Simulation summary

compound & system & functional & remark & log10[k_des(product) (s⁻¹)] at 250 °C \\
\hline
methylated amorphous SiO2 (a model of SiOCH), with 2.8 Si-CH3 and 1.4 OH per nm² & reaction O-H* + SiH(NMe2)3 → O-SiH(NMe2)2* + HNMe2 (SiH(NMe2)3 = tris(dimethylamino)silane), 1.45 nm² cell, gas at 10 Pa & transition-state theory on optB88-vdW//r²SCAN+rVV10 & not checked against measurements; one patch of a glass that a learned potential made; the slab may have a lower form & 12.7 \\